Calculated properties

Q: What does DFT-PBEsol give for Ga substituting for Ni (Ga_{Ni}) in PtNiCu6 (space group No. 123) (1 of 4 replaced) (remark: doubtful: it includes the strain energy of another functional's geometry)?
A: The substitution energy is -0.87 eV.

Task: estimate the DFT-PBE result for S substituting for Cl (S_{Cl}) (site 4 of 4) in Ba2Zr6BCl17 (space group No. 87) (1 of 17 replaced) (remark: doubtful: it includes the strain energy of another functional's geometry).
Answer: substitution energy 1.87 eV

Q: What does DFT-r2SCAN give for Pt substituting for Cu (Pt_{Cu}) in LaCu2Si2 (space group No. 139) (1 of 10 replaced)?
A: The substitution energy is -1.32 eV.

Task: estimate the MACE-MPA-0+D3(BJ) (machine-learned potential) result for Zn substituting for Ga (Zn_{Ga}) (site 2 of 4) in ordered GaSe0.25S0.75 (space group No. 1) (1 of 16 replaced).
Answer: substitution energy 0.45 eV

Task: estimate the rVV10 result for O substituting for N (O_{N}) in Ge3N4 (space group No. 220) (1 of 16 replaced) (remark: doubtful: it includes the strain energy of another functional's geometry).
Answer: substitution energy -1.02 eV

Q: What does MACE-MPA-0 (machine-learned potential) give for Mn substituting for Rh in RhCoAl2 (space group P4/mmm) (1 in 8)?
A: The substitution energy is 1.72 eV.

Task: estimate the DFT-PBE result for P substituting for C (P_{C}) (next to 2 Hf and 4 Ta) in HfTa3C4 (space group No. 221) (1 of 16 replaced) (remark: doubtful).
Answer: substitution energy 1.68 eV

Q: What does WC give for Cl substituting for Te in Te (space group P3121) (1 in 27) (remark: doubtful: it includes the strain energy of another functional's geometry)?
A: The substitution energy is -0.33 eV.